Q: What does HSE06 give for the complex formed by an interstitial H atom and an interstitial Fe atom (H_i–Fe_i) in diamond cubic Si (charge +2, spin 3/2, about Cs symmetry, nucleus: Si with 1 H at 1.59 Å, 3 Si at 2.34 to 2.41 Å and 1 Fe at 2.47 Å, 2.47 Å from the atom with the most spin)?
A: The site spin magnetisation (Voronoi-cell integration) is 0.007 electrons, the integrated s spin density inside the atomic PAW sphere is 0.002 electrons, the site-projected net spin of p character (PAW sphere) is 0.006 electrons and the Nd↑ − Nd↓ in the atom's PAW sphere is -0.001 electrons.